Calculated properties

r2SCAN+rVV10 predicts that triclinic tellurium dibromide (P1) has a m$_n$* at 9° to the bc-plane normal of 0.54 m_0, a m$_e$* (16° from [001]) of 1.3 m_0 and an effective mass of electrons (19° from the normal to the a–c plane) of 1.5 m_0.